Q: What does EAM (force field) give for NiPt4Co2Fe3 (Pmm2)?
A: The mean atomic volume is 12 A^3/atom.

Task: estimate the r2SCAN+SOC result for Nb5Ta4 (I4/mmm) (remark: doubtful: it includes the strain energy of another functional's geometry).
Answer: formation energy per atom 0.0 eV/atom

Q: What does DFT (PBEsol) give for the LaNaRb2F6 (100) surface (I4/m) (9.5 Å thick film)?
A: The EA is 1.8 eV.

Task: estimate the HSE06 hybrid DFT result for ZnRh5Mg4 (P4/mmm).
Answer: theoretical band gap Eg 0.0 eV